First-principles data

Formula, Theory, Remark, log10(k_f/s⁻¹) at 200 °C, log10(k_f/s⁻¹) at 300 °C, log10(k_f/s⁻¹) at 400 °C, "log10 k_b (s⁻¹ per site, unit coverages) at 300 °C"
CH2CCCCH(ads) → CHCCCCH(ads) + H(ads) on the Mo(110) surface, harmonic transition-state theory on r2SCAN+rVV10//rev-vdW-DF2, the same calculation in rev-vdW-DF2 missed its lab check on barriers, 9.3, 9.9, 10.3, 3.7
the reaction CCCC* → 2 C2* on Ir(211), harmonic transition-state theory on r2SCAN+rVV10//rev-vdW-DF2, the same calculation in rev-vdW-DF2 missed its lab check on barriers, 6.0, 7.3, 8.2, -3.0